When a Mo atom (bonded to 2 O and 2 Cl, and to O of the surface) of intact adsorbed MoO2Cl2 on hydroxylated wurtzite ZnO(0001) (5.6 bridging OH/nm²) (0.92 nm⁻² coverage) is calculated with r2SCAN ΔSCF on r2SCAN+rVV10 geometries (remark: its lab check passed, but had no case like this; the slab has an unscreened polarization field; partly dissociated, with a bond stretched by over 18%; the slab's own field lowers the top's lines by roughly 0.2 eV against the substrate's; its calibration, in a metal, may not carry over; a bond of the surface opens; less sure, as electrons probably drifted into a level that the hole pulls down; functionals disagree widely; less sure for a transition metal in a compound), the Mo 3d5/2 BE (vs. E$_{vac}$ of the adsorbate-free surface, one-point calibration to experiment) is 235.39 eV.